Simulation summary

* ordered SrNiSn0.5Si0.25Ge1.25 (#8): DFT-HSE06 (remark: doubtful: it includes the strain energy of another functional's geometry) mixing enthalpy with respect to Cm Sr2Ni2SnSi3 and Cm Sr2Ni2SnGe3 5.907 meV per atom
* (100)-oriented HfRhNiZn surface (#119), 4.0-Å-thick slab: DFT-r2SCAN electronic density of states near the Fermi level (within about 0.2 eV) 0.651 states/eV per atom
* CaMgIn (#157), neutral magnesium vacancy defect, supercell size: 27 atoms, reference: pure elements: SevenNet-l3i5 (machine-learned potential) (remark: doubtful: it relaxed to a cell whose proportions differ from the given one's by over 8%) defect formation enthalpy ΔHf 0.89 eV
* (101)-oriented BaPt4Al4 surface (#87), 8.2-Å-thick slab: DFT-HSE06 (remark: doubtful: it includes the strain energy of another functional's geometry) surface energy 1.40 J m⁻²
* ZrCu2Si2 (I4/mmm): DFT-PBEsol B0 158 GPa
* Ca2SCl2 (R-3m): sX-LDA calculated energy band gap 4.43 eV
* Ga4As3Bi (#5): MS-PBEl calculated HOMO-LUMO energy gap ΔEHL 0.000 eV
* cubic Nb3Sn, beryllium at the tin position, 1 out of 8: DFT-HSE06 electronic density of states near the Fermi level (within about 0.4 eV) 0.880 states/eV per atom